DFT results

[HSEsol] (0 0 1)-oriented Ni2SeTe2 surface in #2, film thickness 19.9 Å (remark: doubtful: it includes the strain energy of another functional's geometry): E_surf = 0.22 J m⁻²
[DFT-r2SCAN] (11-20)-oriented lithium borocarbide surface in #194, film thickness 8.2 Å: E_surf = 2.88 J m⁻²
[DFT-r2SCAN] (0 0 1)-oriented Cr2W3 surface in #123, film thickness 7.6 Å: E_surf = 4.26 J m⁻²
[MACE-MPA-0 (machine-learned potential)] (1 0 1)-oriented lithium chloride surface in #136, film thickness 10.1 Å: E_surf = 0.23 J m⁻²
[PET-OMat-S (machine-learned potential)] (1 1 0)-oriented Ni3Cs2Te4 surface in #69, film thickness 5.7 Å: E_surf = 0.44 J m⁻²
[SOGGA] (0 0 1)-oriented SnSr2 surface in #62, film thickness 5.0 Å (remark: doubtful: it includes the strain energy of another functional's geometry): E_surf = 0.50 J m⁻²
[Stillinger-Weber (force field)] (0 1 0)-oriented Zn3HgSTe3 surface in #38, film thickness 21.2 Å: E_surf = 0.58 J m⁻²
[MS-PBEl] (1 0 0)-oriented Cu2CeSi2 surface in #139, film thickness 4.0 Å (remark: doubtful: it includes the strain energy of another functional's geometry): E_surf = 1.64 J m⁻²
[HSEsol] (1 0 0)-oriented americium oxychloride surface in #129, film thickness 3.9 Å (remark: doubtful: it includes the strain energy of another functional's geometry): E_surf = 0.46 J m⁻²
[DFT (LDA)] K2HgTe2 in C2/m, (010) surface, 14.1 Å film (remark: doubtful: it includes the strain energy of another functional's geometry): E_surf = 0.16 J m⁻²
[DFT-HSE06] (1 1 0)-oriented AuSbTe surface in #15, film thickness 4.2 Å: E_surf = 0.09 J m⁻²
[DFT-PBEsol] (0 0 1)-oriented alpha-cristobalite beryllium fluoride surface in #92, film thickness 5.0 Å: E_surf = 0.75 J m⁻²
[PET-OMat-S (machine-learned potential)] V3W2Mo3 in Immm, (100) surface, 6.1 Å film: E_surf = 3.20 J m⁻²
[PET-OMat-S (machine-learned potential)] (0 1 0)-oriented HgMg2S3 surface in #43, film thickness 12.1 Å: E_surf = 0.38 J m⁻²
[DFT-HSE06] (11-20)-oriented Rh2Ru surface in #164, film thickness 5.3 Å (remark: doubtful: it includes the strain energy of another functional's geometry): E_surf = 2.87 J m⁻²
[DFT-PBEsol] (1 0 0)-oriented Cu2Y3 surface in #65, film thickness 8.9 Å: E_surf = 1.23 J m⁻²
[LAK] (11-20)-oriented AlZnSbTe surface in #160, film thickness 4.3 Å (remark: doubtful: it includes the strain energy of another functional's geometry): E_surf = 0.40 J m⁻²
[DFT-r2SCAN] (1 1 0)-oriented Al2NP surface in #26, film thickness 12.0 Å: E_surf = 0.93 J m⁻²
[DFT-PBEsol] MgIn3Sn2 in Cmmm, (010) surface, 21.4 Å film: E_surf = 0.43 J m⁻²
[DFT-r2SCAN] (1 1 0)-oriented Au5Y4La surface in #123, film thickness 10.0 Å: E_surf = 1.00 J m⁻²
[N12] (1 0 0)-oriented Zn3Se2Te surface in #119, film thickness 8.2 Å (remark: doubtful: it includes the strain energy of another functional's geometry): E_surf = 0.24 J m⁻²
[BLYP+U] (1 0 0)-oriented Zn4HgS3Se2 surface in #44, film thickness 7.9 Å (remark: doubtful: it includes the strain energy of another functional's geometry): E_surf = 0.23 J m⁻²
[SevenNet-l3i5+D3(BJ) (machine-learned potential)] (0 0 1)-oriented LaSeO3F surface in #11, film thickness 6.7 Å: E_surf = 0.46 J m⁻²
[r2SCAN+rVV10] (1 0 0)-oriented NiCo2W surface in #139, film thickness 9.0 Å: E_surf = 3.79 J m⁻²